First-principles data

1. TlInF2 in Imma: HSE12s (remark: doubtful: it includes the strain energy of another functional's geometry) energy of mixing from TlF and InF in the P4/nmm structure -5.524 meV/atom